Computed values

A surface Hf atom (bonded to 5 O, and to N of the adsorbate; 0.6 Å below the adsorbate-free surface's top heavy atom; one of 2 alike) beside reacted Ta(NMe2)5 (split into C8H24N4Ta (on Hf and O) and C2H6N (on Hf)) on bare m-HfO2(001) surface (surface coverage 0.95 nm⁻²) was studied in r2SCAN ΔSCF on r2SCAN+rVV10 geometries (remark: its lab check passed, but had no case like this; the surface is metastable, as it has a lower form; includes a rearrangement of the slab; its calibration, in a metal, may not carry over; other products may be lower; less sure for a transition metal in a compound), where its Hf 4f7/2 binding energy (referenced to the vacuum level of the adsorbate-free surface, calibrated to one measured line) equals 21.61 eV.